Simulation summary

When the Zn-Zn pair (Zn_Si–Zn_Si) in diamond cubic elemental silicon (charge 0, spin 1, about D3d symmetry, nucleus: Si with 4 Si at 2.35 to 2.36 Å, 3.8 Å from the atom with the most spin, mean of 12 alike) is calculated with DD-PBE0 on HSE06 geometries (remark: the ground state is unsure; probably depends on the cell's size; the isotropic part lacks core polarization), the A_iso(²⁹Si) is -1.84 MHz and the ²⁹Si anisotropic hyperfine parameter b (with A∥ = a + 2b) is -1.36 MHz.